First-principles data

InGa6AlP8 (P1), neutral Ga vacancy (site 2 of 6), 32-atom cell, from the pure elements
functional: SCAN+rVV10
remark: doubtful: it includes the strain energy of another functional's geometry
formation enthalpy: 3.09 eV

Y8Ge3PS4 (R-3m), neutral Y interstitial, 32-atom cell, from the pure elements
functional: GGA-PBEsol
formation enthalpy: 4.13 eV

Mg8SiGe3 (Pm-3m), neutral Ge interstitial, 24-atom cell, from the pure elements
functional: GGA-PBEsol
remark: doubtful
formation enthalpy: 1.37 eV

NaCuS (P6<sub>3</sub>/mmc), neutral Na on the Cu site, vs. pure elements, 24 atoms/cell
functional: LDA
remark: doubtful: it includes the strain energy of another functional's geometry
formation enthalpy: -0.59 eV

HfTi<sub>2</sub>AlN (Cmcm), neutral Hf vacancy, vs. pure elements, 30 atoms/cell
functional: PET-OMat-S (machine-learned potential)
formation enthalpy: 3.55 eV

ordered Zr<sub>0.75</sub>Ti<sub>0.25</sub>Te<sub>2</sub> (C2/m), neutral Te vacancy (site 1 of 4), vs. pure elements, 24 atoms/cell
functional: rVV10
formation enthalpy: 2.53 eV

Sr<sub>2</sub>Au<sub>3</sub>Ga<sub>6</sub> (P31m), neutral Au vacancy, vs. pure elements, 33 atoms/cell
functional: HSE
remark: doubtful: it includes the strain energy of another functional's geometry
formation enthalpy: 1.34 eV

W2GeSi3 (P21/m), neutral W vacancy (next to 2 Ge and 8 Si), 24-atom cell, from the pure elements
functional: TM
remark: doubtful: it includes the strain energy of another functional's geometry
formation enthalpy: 3.24 eV